With r²SCAN on PBEsol geometries, we obtain for randomly distributed Ti vacancies in titanium monoaluminide (TiAl) [P4/mmm] (concentration 6% on the titanium sublattice, 2.9 per 100 sites overall) an estimated relative weight of Ti states in the Fermi-level PDOS of 98 % and an estimated relative weight of Al states in the Fermi-level PDOS of 2 %. Calculations on rock salt Ga0.75Sc0.25N with compensating vacancies on 2.08% of the cation sites and compensating vacancies on 2.08% of the N sites (σ = 0, single SQS configuration, Ga35Sc12N47) with r²SCAN+rVV10 yield a Ga effective coordination number of 5.6, an average length of bonds to Ga of 2.107 Å, a Sc effective coordination number of 5.9, an average length of bonds to Sc of 2.198 Å, a N effective coordination number of 5.7 and an average length of bonds to N of 2.128 Å. With optB88-vdW//rev-vdW-DF2, we obtain for the reaction CH2CHCHCH* + O* → CH2CHCHC* + OH* on the Rh(111) surface (remark: the same calculation in rev-vdW-DF2 missed its lab check) a barrier height from the separately adsorbed reactants of 1.37 eV. With r²SCAN-D4//PBE0-D3(BJ), we obtain for the gas-phase reaction MgCp2 + HF → MgCpF + CpH (remark: not checked against measurements; the saddle lies below the separated products; the reactants first form a complex; the barrier from the reactants' complex may be much higher) an enthalpy of activation at 298 K (one step, relative to separated reactants) of -42.6 kJ mol⁻¹. Calculations on (001)-oriented polar orthorhombic HfO2 (space group Pca2_1) between short-circuited tantalum-terminated TaC(111) electrodes (8 cation layers, rock-salt TaC strained to match the film, abrupt interfaces, single domain, polarization referenced to cubic fluorite) with spin-polarized r²SCAN+rVV10 on geometries relaxed without spin (remark: the same calculation in HSE06 missed its lab check) yield an electron Schottky barrier height with polarization pointing away from the interface of 1.36 eV, an n-type SBH (polarization into the interface) of 2.00 eV, a p-type SBH (polarization away from the interface) of 3.64 eV and a Φp (P pointing toward the interface) of 3.00 eV. With PBE0-D3(BJ), we obtain for the gas-phase reaction Zr(NH2)(OMe)3 → Zr(NH2)(OMe)2 + OMe (remark: not checked against measurements) a ΔH_diss(298 K) of the bond of 446.4 kJ mol⁻¹ and an entropy of reaction at 298 K and 1 bar of 171 J/(mol K). Calculations on wurtzite-structure ZnO (biaxially strained (-3%) (0001) film, monodomain state) with PBEsol (remark: not checked against measurements) yield an elastic modulus C11 of 206 GPa, an elastic modulus C12 of 135 GPa, an elastic modulus C13 of 125 GPa, an elastic modulus C33 of 279 GPa and an elastic modulus C44 of 30 GPa. With r²SCAN+rVV10, we obtain for 5-atom titanium nucleus on α-cristobalite SiO2(101) bearing 4.9 single (non-geminal) silanols per nm² (most stable isomer not lying flat on the surface) (remark: may include a change of the surface itself) a minimum intra-cluster Ti-Ti bond length of 2.43 Å, a nearest-neighbor distance to a surface O atom of 2.03 Å, a Bader charge transfer from the cluster to the support (positive when the cluster loses electrons) of 2.47 e, a sum of the Hirshfeld spin moments of the cluster atoms of 2.0 μ_B and an adhesion energy from a single-point free-cluster reference at the supported geometry (positive if bound) of 4.13 eV. With ωB97M-V//ωB97X-D3(BJ), we obtain for gaseous TiF3(OH) (name: trifluoro(hydroxo)titanium) an oxygen 2p content of the orbital vacated by vertical electron removal of 84 %, a fluorine 2p content of the orbital vacated by vertical electron removal of 10 %, a titanium 3d content of the orbital vacated by vertical electron removal of 5 % and a hole-orbital RMS radius (vertical ionisation) of 1.2 Å. With r²SCAN + transition-state theory with a kT/h prefactor, we obtain for an O vacancy near the interface of amorphous Al2O3 on amorphous InGa3Zn2O8 (1.7 Å into the amorphous InGa3Zn2O8 from interface 2, total charge +1, reaction: H in the O vacancy → the vacancy + H on a nearby anion) (remark: one path at one site in one model; an end point may not be fully relaxed; the path dips below its end; not checked against measurements) a log10 of the backward rate constant in s⁻¹, including ZPE correction, at 125 °C of -3.4 and a log10 of the backward rate constant in s⁻¹, including ZPE correction, at 400 °C of 3.5. With r2SCAN, we obtain for Zr at the Cu/TiN coincidence phase boundary with (111) planes facing each other and Ti-terminated TiN (areal solute density 1/0.66 nm⁻², commensurate 4:3 surface cells, θ = 30°, ε(TiN) = -2.4%, -2.4%) (remark: this method missed its lab check; an idealized interface, with no sites tried inside the TiN; the conductor would break within itself first) a Rice-Wang strengthening energy per solute atom (positive = strengthening, negative = embrittling), solute remaining on the TiN surface of 0.32 eV and a segregation-induced change in W_sep per unit area (solute staying on the TiN fracture surface) of 0.08 J/m². Calculations on an O atom (bonded to 3 Ga at 1.83 to 1.99 Å) in amorphous In-Ga-O with In:Ga = 1:5 (quenched, defect-free, sample ID 2) with HSE06 on r²SCAN geometries (remark: such values missed their lab check; a learned potential made the glass) yield a C_Q(¹⁷O) of 4.67 MHz.